Simulation summary

Ti₄TaN₄ (I4/m) by r2SCAN → theoretical density 7.44 g cm⁻³, energy relative to the most stable decomposition products 41 meV/atom, energy of cohesion 6.78 eV/atom, electronic density of states at the Fermi level N(EF) 0.40 per eV per atom
GeSi15 (P1) by a search for surface states (r2SCAN) (remark: may differ on a face or cut of like energy) → calculated portion of the bandgap spanned by surface states 0.76 eV
Li₈NbO₆ (P1̄) by r2SCAN → bulk modulus B0 105 GPa
MgZnO2 (Pmc21) by r2SCAN → magnetic moment 0.00 μ_B/atom
NiSO4 (Cmcm) by r2SCAN → bulk modulus B0 95 GPa
CaIrO₃ (calcium iridate) (Pnma), (010) face, slab: large by r2SCAN → ΔE_ads(CO) at the r²SCAN level -2.126 eV
rocksalt cadmium selenide by r2SCAN+rVV10 → E_form -0.67 eV/atom; vs measured: CdSe (hexagonal, P63mc): formation enthalpy -136 kJ/mol, or -0.705 eV/atom
TeSeO₄ (Ima2), Ga_Te by the study of a defect (r2SCAN, against HSE06's band edges) → defect formation energy for a midgap Fermi level, minimized over the allowed atomic chemical potentials 0.57 eV, defect formation energy at mid-gap on the lowest-energy site under the most favorable growth conditions 0.57 eV